We ran ωB97X-D3(BJ) on gaseous WO(CH3O)2F2 and found that its μ<sub>tot</sub> is 3.63 D.
When gaseous RhHCpF(CO) is calculated with ωB97X-D3(BJ), the μ<sub>tot</sub> is 5.22 D.
We ran ωB97X-D3(BJ) on gaseous MoO(CH3O)2Cl2 and found that its μ<sub>tot</sub> is 2.80 D.
We ran scalar-relativistic r2SCAN on a free pair of neutral rhenium and thallium atoms (lowest electronic state found, positive when Tl carries the partial positive charge) and found that its electric dipole moment at an internuclear distance of 1 Å is -1.17 D, its electric dipole moment at an internuclear distance of 1.1 Å is -1.77 D, its electric dipole moment at an internuclear distance of 1.2 Å is -2.22 D, its electric dipole moment at an internuclear distance of 1.3 Å is -2.03 D, its electric dipole moment at an internuclear distance of 1.4 Å is -2.65 D and its electric dipole moment at an internuclear distance of 1.5 Å is -2.13 D.
We ran ωB97X-D3(BJ) on gaseous GeClF3 and found that its μ<sub>tot</sub> is 1.20 D.
We ran ωB97X-D3(BJ) on gaseous Al(GeH2Cl)Cl2 and found that its μ<sub>tot</sub> is 3.34 D.
When gaseous B3N3Cl6 (SMILES ClB1N(Cl)B(Cl)N(Cl)B(Cl)N1Cl) (from the crystal with space group R3, 1 formula unit per primitive cell) is calculated with rev-vdW-DF2, the total dipole moment μ<sub>tot</sub> is 0.00 D, the lowest vibrational frequency in the harmonic approximation is 46 1/cm, the mean bond length ⟨d(B–Cl)⟩ is 1.745 Å and the mean bond length ⟨d(B–N)⟩ is 1.443 Å.
We ran ωB97X-V on gaseous NiH(CH3)Cl2 (remark: a species has a lower, rearranged form) and found that its μ<sub>tot</sub> is 2.28 D.
When gaseous RhH(EtCp)(PH2) is calculated with ωB97X-D3(BJ), the μ<sub>tot</sub> is 2.78 D.
When gaseous Ti(NHMe)(NMe2)3 (name: tris(dimethylamido)(methylamido)titanium) is calculated with ωB97M-V without VV10//ωB97X-D3(BJ), the μ<sub>tot</sub> is 0.48 D.
We ran ωB97X-D3(BJ) on gaseous SiH2IOCH2CH3 and found that its μ<sub>tot</sub> is 1.74 D.
When gaseous Ru(OSiF(OSiH3)2)Cp(CO)2 is calculated with ωB97X-D3(BJ), the μ<sub>tot</sub> is 5.90 D.
When gaseous In(C2H5)3 is calculated with ωB97X-D3(BJ), the μ<sub>tot</sub> is 0.01 D.
When gaseous SiHBrI2 is calculated with ωB97X-D3(BJ), the μ<sub>tot</sub> is 0.58 D.
When gaseous Nb(NH2NH)(CH3O)4 is calculated with ωB97X-D3(BJ), the μ<sub>tot</sub> is 2.36 D.
We ran ωB97X-D3(BJ) on gaseous Cu(CH3N(CH3)NH)(dmap) (dmap: 1-dimethylamino-2-propoxide) and found that its μ<sub>tot</sub> is 3.01 D.